Simulation summary

crystal, case, method, d(Mg–O) for the 2 closest O atoms [Å], Mg–O bond-stretching stiffness for each of the 2 O atoms closest to Mg [eV/Å²], Mg–O distance (3rd nearest O atom) [Å], Mg–O stretching force constant for the 3rd nearest O atom [eV/Å²], 4th shortest Mg–O interatomic distance [Å], Mg–O stretching force constant for the 4th nearest O atom [eV/Å²]
α-BeO, "Mg substituting for Be, charge state -2", r²SCAN, 1.86, 12.7, 1.89, 10.0, 1.92, 8.4